Calculated properties

crystal; space group; method; remark; average nearest-neighbor distance at the 6-coordinate Al site [Å]
AlTaSe4; P2/c, No. 13; DFT (PBEsol); -; 2.545
K2LuAlO4; P2/m; DFT (r2SCAN); -; 2.033
Al4AsSbBi2; P2/m, No. 10; DFT (r2SCAN); -; 2.870
Sc3AlN4; C2/m, No. 12; DFT (r2SCAN); -; 2.141
AlScGe2O7; C2, No. 5; DFT (r2SCAN); -; 1.932
TaAlF6; Fm-3m, No. 225; hybrid DFT (HSE06); doubtful; 2.675